Simulation summary

Compound  Symmetry  Case  Theory  Remark  Result
In2Ga6Se7S  Cm  -  rVV10  -  computed direct gap Eg,dir 0.235 eV
Fe15PdB8  Imm2  -  DFT-HSE06  -  electronic DOS in a window of about ±0.4 eV centered on the Fermi energy 0.287 states/eV per atom; spin polarisation in the vicinity of the Fermi level -18.64 %; maximum atom-resolved spin moment 2.925 μB
ordered W0.5Mo0.5  -  (100) thin film, t ≈ 8 Å, outermost Mo atoms replaced with Nb  DFT-r2SCAN  -  vacuum work function 4.02 eV
InAl3As3Sb  Cm  (010) surface, 10.4 Å film  DFT-HSE06  -  VBM depth below vacuum 5.56 eV
NbSn2S6  R-3  -  r²SCAN+D3(BJ)  -  lattice parameter a 6.341 Å; c-axis length 17.45 Å; density 4.286 g cm⁻³; mean nearest-neighbour distance 2.506 Å; avg. interlayer spacing 5.815 Å
manganese(II) selenide (MnSe)  R-3m  Se_Mn^0 (7-fold site), calculated in a cell of 24 atoms  DFT-PBEsol  not the ground state  mean radial displacement of the defect's first coordination shell (positive outward) 0.145 Å; maximum host-atom displacement 0.467 Å
Au3In3Sn  R-3  (11-20) surface plane, film 8.2 angstroms in thickness  DFT-PBEsol  -  vacuum work function 4.33 eV
Tl2PdHgCl6  C2/m  -  DFT-PBEsol  -  bulk modulus B0 15 GPa
magnesium sesquicarbide (Mg2C3)  C2/m  Sn_Mg, 1 out of 24  DFT-r2SCAN  -  lattice parameter a 4.821 Å; b lattice parameter 4.719 Å; c-axis length 5.061 Å; doped-site bond distance d_avg, averaged over the 6 nearest neighbours 2.544 Å; relative variation of the volume per atom 2.371 %
IrO2  P42/mnm  Be substituting for Ir, 1 in 8  DFT-r2SCAN  -  substitutional energy -2.24 eV
Au2AgIn  I-4m2  (100) surface plane, film 8.2 angstroms in thickness  DFT-r2SCAN  doubtful  electronic DOS in a window of about ±0.2 eV centered on the Fermi energy 0.353 states/eV per atom
Pt2IBr2Cl3  Cc  -  PET-OMat-S+D3(BJ) (machine-learned potential)  -  transverse elastic wave velocity in the polycrystal 1.251 km s⁻¹; Debye temperature from elastic wave velocities 139.2 K
Ru3CuAl8  Immm  (010) surface plane, film 4.2 angstroms in thickness  DFT-HSE06  doubtful: it includes the strain energy of another functional's geometry  γ_surf 1.72 J m⁻²
Cu3VS4  I-42m  Cu_V^0, 32-atom cell, μi = μi(pure element)  revTPSS  doubtful: it includes the strain energy of another functional's geometry  formation energy E_f 2.83 eV
V4AlC2P  P-6m2  (11-20) surface plane, film 7.4 angstroms in thickness  DFT-r2SCAN  -  electronic DOS in a window of about ±0.2 eV centered on the Fermi energy 0.746 states/eV per atom
Ca2RuZn6  P-3m1  -  DFT-PBEsol  -  electronic DOS in a window of about ±0.2 eV centered on the Fermi energy 0.409 states/eV per atom; Hill shear modulus 28.86 GPa; modulus of elasticity (Hill average) 76.42 GPa; elastic stiffness c11 113.4 GPa; elastic stiffness c12 36.48 GPa; elastic stiffness c13 61.81 GPa
CoPtCu  P4mm  (110) surface plane, film 3.8 angstroms in thickness  EAM (force field)  -  γ_surf 2.41 J m⁻²
Hf2Ir  Fd-3m  Sc_Hf (6-fold site), 1 out of 16  DFT-HSE06  -  electronic DOS in a window of about ±0.4 eV centered on the Fermi energy 0.689 states/eV per atom
KLi2As  Pmmn  (010) surface plane, film 9.9 angstroms in thickness  DFT-HSE06  -  γ_surf 0.40 J m⁻²
CaLa2SnN  P4/mmm  -  r²SCAN-L  -  electronic DOS in a window of about ±0.4 eV centered on the Fermi energy 0.483 states/eV per atom
Sc5PtPd2  Fmmm  Sc_Pt^0, 32-atom cell, μi = μi(pure element)  DFT-r2SCAN  -  formation energy E_f 3.69 eV
YPd2ZnGa2  P-3m1  (10-10) surface plane, film 11.0 angstroms in thickness  HISS  doubtful: it includes the strain energy of another functional's geometry  γ_surf 1.56 J m⁻²
RbHgF2Br  P21/m  -  DFT (LDA)  doubtful: it includes the strain energy of another functional's geometry  E_form -1.81 eV per atom
Co3Si  P63/mmc  vanadium-for-Co substitution, 1 out of 18  DFT-PBEsol  -  substitutional energy -0.53 eV